DFT results

Formula	Case	Theory	Remark	Upper-limit estimate of log10(k_∞ / s⁻¹) at T = 200 °C	Upper-limit estimate of log10(k_∞ / s⁻¹) at T = 300 °C	Upper-limit estimate of log10(k_∞ / s⁻¹) at T = 400 °C
gas-phase reaction TeMeEt → TeMe + Et	-	a collision-limit estimate on ωB97M(2)//PBE0-D3(BJ)	not checked against measurements; spin-orbit coupling is treated only roughly	-5.4	-1.2	1.7
gas-phase reaction [AlH2Me]2 → 2 AlH2Me	-	a collision-limit estimate on ωB97M(2)//PBE0-D3(BJ)	not checked against measurements	2.3	5.0	6.8
gas-phase reaction MgCl(OiPr) → MgCl + OiPr	-	a collision-limit estimate on CCSD(T)//PBE0-D3(BJ)	not checked against measurements	-27.0	-19.1	-13.6
gas-phase reaction PH2(hmds) → PH2 + hmds	hmds: bis(trimethylsilyl)amido	a collision-limit estimate on ωB97M(2)//PBE0-D3(BJ)	not checked against measurements	-17.9	-11.4	-6.8
gas-phase reaction IrF → Ir + F	-	a collision-limit estimate on ωB97M-V//PBE0-D3(BJ)	not checked against measurements; unsure, as CCSD(T) disagrees; spin-orbit coupling is treated only roughly	-26.2	-18.9	-13.8
gas-phase reaction ZrCp(OMe)3 → ZrCp(OMe)2 + OMe	-	a collision-limit estimate on PBE0-D3(BJ)	not checked against measurements	-27.1	-19.0	-13.2
gas-phase reaction In(CH2tBu)Cl2 → InCl2 + CH2tBu	-	a collision-limit estimate on PBE0-D3(BJ)	not checked against measurements	-7.2	-2.4	1.0
the gas-phase reaction Zr(MeCp)2Me(OMe) → Zr(MeCp)Me(OMe) + MeCp	-	a collision-limit estimate on CCSD(T)//PBE0-D3(BJ)	not checked against measurements	-21.5	-13.9	-8.7
gas-phase reaction SnCl3(OtBu) → SnCl2(OtBu) + Cl	-	a collision-limit estimate on PBE0-D3(BJ)	not checked against measurements	-21.0	-14.3	-9.6
gas-phase reaction WF5(NH2) → WF5 + NH2	-	a collision-limit estimate on CCSD(T)//PBE0-D3(BJ)	not checked against measurements	-17.4	-11.1	-6.6
gas-phase reaction SiF3(OtBu) → SiF3 + OtBu	-	a collision-limit estimate on ωB97M-V//PBE0-D3(BJ)	not checked against measurements	-39.8	-29.4	-22.2
gas-phase reaction ReF3 → ReF2 + F	-	a collision-limit estimate on PBE0-D3(BJ)	not checked against measurements	-29.7	-21.6	-15.9
gas-phase reaction SiH3(OSiMe3) → SiH3 + OSiMe3	-	a collision-limit estimate on ωB97M-V//PBE0-D3(BJ)	not checked against measurements	-40.7	-30.3	-23.0
the gas-phase reaction SnH2Cl2 → SnHCl2 + H	-	a collision-limit estimate on r2SCAN-D4//PBE0-D3(BJ)	not checked against measurements	-14.4	-9.0	-5.1
gas-phase reaction RuO3 → RuO2 + O	-	a collision-limit estimate on CCSD(T)//PBE0-D3(BJ)	not checked against measurements	-31.0	-22.6	-16.7
gas-phase reaction AlCl2(NMe2) → AlCl(NMe2) + Cl	-	a collision-limit estimate on r2SCAN-D4//PBE0-D3(BJ)	not checked against measurements	-36.4	-27.0	-20.5
gas-phase reaction [In(OtBu)3]2 → 2 In(OtBu)3	-	a collision-limit estimate on PBE0-D3(BJ)	not checked against measurements	-4.3	0.1	3.1
gas-phase reaction [PbI2]2 → 2 PbI2	-	a collision-limit estimate on PBE0-D3(BJ)	not checked against measurements	6.0	8.4	10.1
the gas-phase reaction AlF3(py) → AlF3 + pyridine	py: pyridine	a collision-limit estimate on CCSD(T)//PBE0-D3(BJ)	not checked against measurements	-1.8	1.6	4.0
the gas-phase reaction Cu(dmp) → Cu + dmp	dmp: 3-dimethylaminopropyl	a collision-limit estimate on ωB97M-V//PBE0-D3(BJ)	not checked against measurements	-9.8	-5.1	-1.7
gas-phase reaction Pb(OMe)2 → Pb(OMe) + OMe	-	a collision-limit estimate on ωB97M(2)//PBE0-D3(BJ)	not checked against measurements	-12.1	-6.8	-3.1
gas-phase reaction SiPhF3 → SiF3 + Ph	-	a collision-limit estimate on ωB97M(2)//PBE0-D3(BJ)	not checked against measurements	-32.1	-23.2	-16.9
gas-phase reaction LaCl3(NH2Me) → LaCl3 + MeNH2	-	a collision-limit estimate on PBE0-D3(BJ)	not checked against measurements	4.0	6.5	8.2
gas-phase reaction IrCp(C2H4)(CO) → IrCp(CO) + C2H4	-	a collision-limit estimate on ωB97M-V//PBE0-D3(BJ)	not checked against measurements; a ground state's spin is unsure	-7.9	-3.2	0.1
gas-phase reaction Fe(C6H6)(chd) → Fe(chd) + C6H6	chd: 1,3-cyclohexadiene	a collision-limit estimate on ωB97M-V//PBE0-D3(BJ)	not checked against measurements; unsure, as CCSD(T) disagrees	-2.5	1.5	4.3
gas-phase reaction YCl2 → YCl + Cl	-	a collision-limit estimate on ωB97M(2)//PBE0-D3(BJ)	not checked against measurements	-37.6	-28.3	-21.9
gas-phase reaction W(NtBu)2F2 → W(NtBu)2F + F	-	a collision-limit estimate on PBE0-D3(BJ)	not checked against measurements	-43.1	-32.3	-24.8
gas-phase reaction MoOCl4 → MoOCl3 + Cl	-	a collision-limit estimate on r2SCAN-D4//PBE0-D3(BJ)	not checked against measurements	-7.2	-2.8	0.2
gas-phase reaction SnH3 → SnH2 + H	-	a collision-limit estimate on ωB97M-V//PBE0-D3(BJ)	not checked against measurements	-6.6	-2.6	0.2
gas-phase reaction ScCp2(NiPr2) → ScCp2 + NiPr2	-	a collision-limit estimate on PBE0-D3(BJ)	not checked against measurements	-9.9	-4.5	-0.7
gas-phase reaction W(CO)5(NH3) → W(CO)4(NH3) + CO	-	a collision-limit estimate on r2SCAN-D4//PBE0-D3(BJ)	not checked against measurements	-1.8	1.9	4.4
the gas-phase reaction MoF5(NiPr2) → MoF5 + NiPr2	-	a collision-limit estimate on CCSD(T)//PBE0-D3(BJ)	not checked against measurements	-3.3	0.9	3.8